First-principles data

Bi3PS3 (P21/m) / r²SCAN+rVV10 (remark: has imaginary modes; without LO-TO splitting) / highest optical phonon frequency at Γ 311 cm-1
NbFeRuGa (F-43m) / r2SCAN (remark: without LO-TO splitting) / highest optical phonon frequency at Γ 256 cm-1
La2YB10O19 (C2) / PBEsol (remark: without LO-TO splitting) / highest optical phonon frequency at Γ 1411 cm-1
BaAg2F4 (I41/a) / r2SCAN (remark: has imaginary modes; without LO-TO splitting) / highest optical phonon frequency at Γ 347 cm-1
K2Mo2O7 (P-1) / r2SCAN (remark: without LO-TO splitting) / highest optical phonon frequency at Γ 949 cm-1
RhTiF6 (P-1) / r²SCAN+U (remark: without LO-TO splitting) / highest optical phonon frequency at Γ 611 cm-1
CuMg2TeO6 (P1) / r2SCAN (remark: without LO-TO splitting) / highest optical phonon frequency at Γ 714 cm-1
Ca3BiN (P63/mmc) / r²SCAN+rVV10 (remark: without LO-TO splitting) / highest optical phonon frequency at Γ 608 cm-1
Li2Cu5Si4O14 (P-1) / r2SCAN (remark: without LO-TO splitting) / highest optical phonon frequency at Γ 1010 cm-1
RbEuPO4 (Pnma) / r2SCAN (remark: has imaginary modes; without LO-TO splitting) / highest optical phonon frequency at Γ 1064 cm-1
TiMo(PO4)3 (R3c) / r²SCAN+U (remark: has imaginary modes; without LO-TO splitting) / highest optical phonon frequency at Γ 1277 cm-1
bismuth copper oxysulfide (P4/nmm) / r2SCAN (remark: without LO-TO splitting) / highest optical phonon frequency at Γ 444 cm-1
Mg4In2N (I41/amd) / r2SCAN (remark: without LO-TO splitting) / highest optical phonon frequency at Γ 527 cm-1
YMo2SbO9 (C2/c) / r2SCAN (remark: without LO-TO splitting) / highest optical phonon frequency at Γ 995 cm-1
KPbPS4 (Pnma) / r²SCAN+rVV10 (remark: has imaginary modes; without LO-TO splitting) / highest optical phonon frequency at Γ 573 cm-1
Ac2NI2Cl (Ibam) / r²SCAN+rVV10 (remark: without LO-TO splitting) / highest optical phonon frequency at Γ 514 cm-1
Ag3F4 (P63/m) / r2SCAN (remark: without LO-TO splitting) / highest optical phonon frequency at Γ 316 cm-1
Sb2Te2O7 (C2/m) / r²SCAN+rVV10 (remark: has imaginary modes; without LO-TO splitting) / highest optical phonon frequency at Γ 744 cm-1
tantalum dioxide (I41/a) / r2SCAN (remark: without LO-TO splitting) / highest optical phonon frequency at Γ 778 cm-1
CaCu2O3 (Cmmm) / r2SCAN (remark: without LO-TO splitting) / highest optical phonon frequency at Γ 633 cm-1
HfGeS4 (Cmc21) / r²SCAN+rVV10 (remark: without LO-TO splitting) / highest optical phonon frequency at Γ 520 cm-1
elpasolite Cs2NaErCl6 / r²SCAN+rVV10 (remark: without LO-TO splitting) / highest optical phonon frequency at Γ 300 cm-1
Sm3SbO3 (C2/m) / r2SCAN (remark: without LO-TO splitting) / highest optical phonon frequency at Γ 527 cm-1
CoFeF5 (Immm) / r²SCAN+U (remark: without LO-TO splitting) / highest optical phonon frequency at Γ 662 cm-1
gamma-gallium selenide (R3m) / r²SCAN+rVV10 (remark: without LO-TO splitting) / highest optical phonon frequency at Γ 310 cm-1; vs experimental value: highest zone-centre phonon 307.4 cm⁻¹ (γ, single crystal, 298 K, A1 mode, Raman scattering)
NaTl2CrF6 (Fm-3m) / r²SCAN+U (remark: without LO-TO splitting) / highest optical phonon frequency at Γ 528 cm-1
ZrSi2O6 (C2/c) / r2SCAN (remark: without LO-TO splitting) / highest optical phonon frequency at Γ 1110 cm-1
Mg14CrVO16 (Pmmm) / r²SCAN+U (remark: has imaginary modes; without LO-TO splitting) / highest optical phonon frequency at Γ 644 cm-1
pyrochlore calcium pyrotantalate / r2SCAN (remark: without LO-TO splitting) / highest optical phonon frequency at Γ 911 cm-1
NaGd(SO4)2·H2O (P3221) / r2SCAN (remark: has imaginary modes; without LO-TO splitting) / highest optical phonon frequency at Γ 3797 cm-1
Sc2TiO5 (Cmc21) / r2SCAN (remark: without LO-TO splitting) / highest optical phonon frequency at Γ 745 cm-1
ZnGa2SeS3 (P1) / r2SCAN (remark: without LO-TO splitting) / highest optical phonon frequency at Γ 355 cm-1